When BaGa2B2O7 (#155) is calculated with DFT-r2SCAN, the energy of formation is -2.54 eV per atom.
When AuGeSb (#216) is calculated with DFT (LDA), the energy of formation is 0.04 eV per atom.
We ran SCAN+rVV10 on KLaSiSe2S2 (#4) (remark: doubtful: it includes the strain energy of another functional's geometry) and found that its energy of formation is -1.60 eV per atom.
We ran PET-OMat-S (machine-learned potential) on FeNi2Te4 (#12) and found that its energy of formation is -0.15 eV per atom.
When NbTaC2 (#156) is calculated with vdW-DF-cx (remark: doubtful: it includes the strain energy of another functional's geometry), the energy of formation is -0.07 eV per atom.
When Zr2CdC (P63/mmc) is calculated with r2SCAN+SOC, the energy of formation is -0.66 eV per atom.
When Ti3Ta3C4 (#156) is calculated with DFT (LDA) (remark: doubtful: it includes the strain energy of another functional's geometry), the energy of formation is -0.60 eV per atom.
We ran DFT (LDA) on Hf2CrIr (P4/mmm) (remark: doubtful: it includes the strain energy of another functional's geometry) and found that its energy of formation is -0.42 eV per atom.
We ran r2SCAN+D3(BJ) on TiTe2 (titanium(IV) telluride) (#194) and found that its energy of formation is -0.72 eV per atom. When TiTe2 (P-3m1) is measured, the formation enthalpy is -50.9 kcal/mol.
When BaBi2Nb2O9 (BBN) (#139) is calculated with WC (remark: doubtful: it includes the strain energy of another functional's geometry), the energy of formation is -2.32 eV per atom.
We ran MS-PBEl on YZn2Al (#194) and found that its energy of formation is -0.39 eV per atom.
When LiRhSe2 (#164) is calculated with DFT-HSE06, the energy of formation is -0.96 eV per atom.
When FrAgCu2S2 (#15) (C2/c ordering) is calculated with PET-MAD-S 1.6 (machine-learned potential) (remark: doubtful: it relaxed to a cell whose proportions differ from the given one's by over 8%), the energy of formation is -0.56 eV per atom.
We ran DFT-HSE06 on CaLaInSn (#38) and found that its energy of formation is -0.73 eV per atom.
When CsNa2Sb (#225) is calculated with DFT (LDA), the energy of formation is -0.50 eV per atom.
When CsRbPtCl4Br2 (I-4m2) is calculated with DFT-HSE06, the energy of formation is -1.32 eV per atom.
When Cr2TaNbC4 (#160) (R3m atomic arrangement with 30% mixed pairs) is calculated with DFT-PBEsol, the energy of formation is -0.23 eV per atom.
We ran rVV10 on Mo3VSe8 (#25) and found that its energy of formation is -0.59 eV per atom.
We ran PET-OMAD-S (machine-learned potential) on Mg3Al (I4/mmm) and found that its energy of formation is 0.02 eV per atom.
When V3Mo3Sn2 (R-3) is calculated with DFT-r2SCAN, the energy of formation is -0.09 eV per atom.
When NbSn3Se8 (#164) is calculated with r2SCAN+rVV10 (remark: doubtful: it includes the strain energy of another functional's geometry), the energy of formation is -0.53 eV per atom.
We ran PET-OMAD-S (machine-learned potential) on La3Hg2Sn4 (#12) and found that its energy of formation is -0.67 eV per atom.
When CCl2F2 (R-12) (#43) is calculated with HSE06+D3(BJ) (remark: doubtful: it includes the strain energy of another functional's geometry), the energy of formation is -1.09 eV per atom.
We ran r2SCAN+rVV10 on TiPtRu2 (#11) and found that its energy of formation is -0.48 eV per atom.
We ran DFT (LDA) on NaCaIrH6 (#129) and found that its energy of formation is -0.69 eV per atom.
When AuCuBr6 (P3) is calculated with DFT-PBEsol, the energy of formation is -0.23 eV per atom.
When BaBiBS4 (#12) is calculated with DFT-HSE06, the energy of formation is -1.02 eV per atom.
We ran optPBE-vdW on Co3Zn2Ge (#164) and found that its energy of formation is -0.10 eV per atom.
When MgTlO6Br (#149) is calculated with DFT-PBEsol (remark: doubtful: two programs disagree under PBEsol), the energy of formation is -0.63 eV per atom.
We ran RPA@r2SCAN on ZrNb2Si2C5 (#156) and found that its energy of formation is 0.05 eV per atom.
We ran BEEF-vdW on GeSi5C2 (#6) (remark: doubtful: it includes the strain energy of another functional's geometry) and found that its energy of formation is 0.35 eV per atom.
We ran DFT-PBEsol on NiCu10Al3 (#156) and found that its energy of formation is -0.02 eV per atom.